Calculated properties

Q: What does r2SCAN give for wurtzite MgSe (P63mc) (+2.25% uniaxial strain along [1-100], other dimensions held) (remark: without LO-TO splitting)?
A: The highest Γ-point phonon frequency is 291 cm-1.

Task: estimate the HSE06 result for YTaO4 (Cmc21, No. 36) (remark: without LO-TO splitting).
Answer: highest Γ-point phonon frequency 917 cm-1
As measured, YTaO4 (M fergusonite (monoclinic)) has a highest zone-centre phonon of 825 cm⁻¹ (Raman-active modes only, Raman spectroscopy).

Q: What does HSE06+D3(BJ) give for AlGaTe3 (Cmc21) (remark: without LO-TO splitting)?
A: The highest Γ-point phonon frequency is 304 cm-1.

Q: What does r²SCAN+D3(BJ) give for HfZrS3Se (Pm, No. 6) (remark: without LO-TO splitting)?
A: The highest Γ-point phonon frequency is 320 cm-1.